Calculated properties

crystal; symmetry; method; result
CaMg9Ga3; C2/m; r2SCAN; "Ga 4s electron count per atom (filled states) 1.6; centre of gravity of the occupied Ga 4s states with respect to the Fermi energy -6.25 eV; Ga 4p electron count per atom (filled states) 3.4; centre of gravity of the occupied Ga 4p states with respect to the Fermi energy -2.77 eV"
Y3Ir2Sn4; C2/m; r2SCAN; "imaginary part of the interband dielectric function at 3 eV 15; imaginary part of the interband dielectric function at 5 eV 10"
GaSe2; P-1; r2SCAN+rVV10; "electron effective mass parallel to the layers 0.26 m0; electron DOS effective mass 0.39 m0; effective density of states in the conduction band at 300 K 6.1e+18 cm^-3; energy separation to the next conduction band 0.87 eV; effective mass of a hole (m*h) 2.1 m0; in-plane mh* 1.8 m0"
Sc2HgTl; Fm-3m; r2SCAN; magnetization M 0.22 μ_B/atom
EuYbInS4; Pnma; r2SCAN+rVV10; E_f -1.79 eV per atom
Ba2Rh4InSn; P-3m1; r2SCAN; "Vzz at the Ba nucleus -15.6 ×10²¹ V/m²; asymmetry parameter of the electric field gradient at Ba 0.00; Ba quadrupolar coupling magnitude 88.9 MHz; highest ν_NQR(Ba) 44.4 MHz; Vzz at the In nucleus 28.5 ×10²¹ V/m²; asymmetry parameter of the electric field gradient at In 0.00"
La3MnGa3Ge2; P-62m; r2SCAN; theoretical bandgap 0.00 eV
Hf4InC2Bi; P-6m2; r2SCAN; N(EF) 0.24 per eV per atom